Task: estimate the harmonic transition-state theory on rev-vdW-DF2 result for the decomposition of HCOOH* to CHOH* + O* on the (110) surface of molybdenum precovered with ethylbenzene at 1.7 molecules per square nanometer (1.75 nm² cell, PhEt: ethylbenzene) (remark: this method missed its lab check on clean surfaces' barriers; the search may have missed a lower arrangement of the layer).
Answer: log10 of the forward rate constant in s⁻¹ at 200 °C 7.9, log10 of the forward rate constant in s⁻¹ at 300 °C 8.8, log10 of the forward rate constant in s⁻¹ at 400 °C 9.5 and log10 of the reverse reaction rate per site in s⁻¹ at unit coverages and 300 °C -1.7

Task: estimate the optB88-vdW//rev-vdW-DF2 result for the reaction CCCHCHCHCC* → CCCHCCHCC* + H* on Ru(10-15) (remark: not checked against measurements).
Answer: reaction energy for separately adsorbed reactants and products 0.05 eV

Task: estimate the HSE06 result for complex of one oxygen vacancy and 2 fluorine atoms near the a-HfO2/a-InGa3Zn2O8 interface (2.5 Å into the amorphous InGa3Zn2O8 from interface 1) (remark: one site in one model; includes a wider rearrangement of the stack; a lower structure may be missing; not checked against measurements).
Answer: binding energy (positive if bound) relative to 2 separate atoms of interstitial F 5.4 Å into the amorphous InGa3Zn2O8, Fermi level at the VBM of amorphous InGa3Zn2O8 -4.70 eV and E_B (bound if positive) relative to 2 separate interstitial F atoms at 5.4 Å in a-InGa3Zn2O8, for E_F = E_midgap(a-InGa3Zn2O8) 1.02 eV

Q: What does r²SCAN with HSE06 band edges give for H on Ge's site in GeSi3 (P-4m2) (an ordered alloy, in the growth that favours it most, with chemical potentials relative to the elements of -0.71 eV for H and 0 eV for Ge) (remark: the defect may not keep this charge in a larger cell; not checked against measurements)?
A: The energy of formation for net charge +1 with the electron chemical potential at the VBM is 4.31 eV and the energy of formation for net charge -2 with the electron chemical potential at the VBM is 6.06 eV.

Q: What does r²SCAN+rVV10 give for a free-standing (0001) film of 2 cation layers cut from wurtzite (P63mc) GaN (2×2 cell, with 3 × (F⁻ added on the positive face and H⁺ added on the negative face) per 35 Å² cell) (remark: not checked against measurements; sensitive to the arrangement of H)?
A: The vacuum level of the positively polarized surface relative to the negatively polarized surface is 2.93 eV.

Task: estimate the PBEsol result for the band of the symmetric Si-N stretch of NH bonded to two Si (one mode per cell) on amorphous Si2N2O with 1.7 NH2, 3.4 OH and 3.4 NH per nm² (1.2 nm² cell) (remark: such values missed their lab check in r2SCAN+rVV10; one small patch, and a learned potential made the glass; less sure, as it couples to atoms that were held).
Answer: harmonic vibrational frequency 785 1/cm

Q: What does CCSD(T)//ωB97X-D3(BJ) give for the gas-phase dissociation Et2S2 → CH3CHSSCH2CH3 + H (parent molecule: diethyl disulfide) (remark: not checked against measurements)?
A: The bond dissociation energy (BDE) at 0 K is 4.00 eV.

Q: What does PBEsol + Landauer transport give for the C54 TiSi2(001) / 7 atomic planes of N-terminated rock-salt TaN(111) / C54 TiSi2(001) junction (listed from the bottom up, matched at 3:7:3 surface cells, strained by up to 0.4%, each crystal's close-packed rows turned from the last one's by 18° then 18°, with a the shortest axis and c the longest) (remark: the same calculation in r2SCAN missed its lab check on sharp joins of pure metals; an idealized interface)?
A: The Sharvin-corrected specific resistance is 3.54 fΩ m², the mean electron reflection probability is 65.6 % and the specific Landauer conductance (per unit area) is 0.1853 ×10¹⁵ S/m².

Task: estimate the transition-state theory on RPBE//r²SCAN+rVV10 result for the reaction Si3H8(g) + H* → SiH3* + Si2H6(g) (exchange with a surface group; the molecule's Si atom gives one of its own H atoms to the leaving group, and takes the surface's) at a surface Ge atom next to Si on H-covered Si(001)-2×1 (2.36 nm² cell) (remark: not checked against measurements).
Answer: base-10 logarithm of the per-site rate (s⁻¹, per free site) of barrier crossing from the gas at 1 Torr and 400 °C -15.2, base-10 logarithm of the per-site rate (s⁻¹, per free site) of barrier crossing from the gas at 1 Torr and 600 °C -11.4, base-10 logarithm of the per-site rate (s⁻¹, per free site) of barrier crossing from the gas at 1 Torr and 800 °C -9.0 and base-10 logarithm of the per-site rate (s⁻¹, per free site) of barrier crossing from the gas at 1 Torr and 1000 °C -7.3

Q: What does ωB97M-V/SMD//B3LYP-D4 give for the second intermediate in the aqueous cleavage of the Si-N bond of Si(OH)3-NH2 (a cluster model of silicon nitride) by acid hydrolysis with H3O⁺ (3 further explicit waters, etchant at 1 mol/L, associative path; at this point: adduct)?
A: The Wiberg index of the scissile Si–N bond to the leaving group is 0.42, the q_IAO(central Si) is 1.87 e and the IAO charge on the leaving N is -0.77 e.

Q: What does r²SCAN+rVV10 give for one H2 molecule on free-standing monolayer 1H-WSe2 with two Se vacancies, one in each face and as close as they can be (remark: the gas bonds to the opening on its way, and may stay there; the molecule splits and forms again on the way; the molecule can also react with the sheet)?
A: The zero-point vibrational energy (ZPVE) correction at the penetration transition state, referenced to the free gas is 0.111 eV.

Q: What does scalar-relativistic r²SCAN give for a pair of neutral Sr and W atoms in vacuum (lowest electronic state found, relative to the separate atoms) (remark: not checked against measurements)?
A: The interatomic potential at 0.8 Å is 585.7 eV, the interatomic potential at 0.9 Å is 362.3 eV and the interatomic potential at 1 Å is 227.0 eV.

Q: What does optB88-vdW//rev-vdW-DF2 give for Rh(CH3C(O)CHC(CH2)O)(acac)2 adsorbed on Rh(211) (acac: acetylacetonate) (remark: the same calculation in rev-vdW-DF2 missed its lab check)?
A: The formation energy ΔE_f with respect to solid rhodium and gaseous CH4, H2O and H2 is 12.02 eV.

Task: estimate the HSE06 result for an added F atom (bonded to 2 Al at 1.89 to 1.90 Å and 1 In at 2.40 Å; 0.7 Å into the amorphous Al2O3 from the interface) at an O vacancy with added 2 F (charge 0; 0.5 Å into the amorphous Al2O3 from the interface) in a stack of amorphous InGaZnO4 with an amorphous Al2O3 overlayer (remark: one small model of the interface; includes a wider rearrangement of the stack; atoms move off their sites).
Answer: IAO partial charge on F in the ground state -0.48 e

Q: What does r²SCAN-D4//ωB97X-D3(BJ) give for gaseous Ru(acac)(cod) (name: (acetylacetonato)(1,5-cyclooctadiene)ruthenium) (remark: not checked against measurements)?
A: The vertical ionization energy is 6.50 eV, the adiabatic ionisation potential (AIP) is 6.29 eV, the electron affinity at the fixed neutral geometry is 0.98 eV, the electron affinity E(optimized neutral) − E(optimized anion) is 1.10 eV and the first VDE of the corresponding monoanion is 1.15 eV.

Task: estimate the r²SCAN+rVV10 with HSE06 band edges result for Re substituting for In (ReIn) in zincblende indium(III) arsenide (F-43m, no. 216) (remark: spin-orbit coupling matters here, and is left out; less sure for a partly filled d or f shell; this method missed its lab check).
Answer: (0/+1) level relative to the valence band maximum 0.40 eV and (0/+1) level's depth below the conduction band minimum 0.03 eV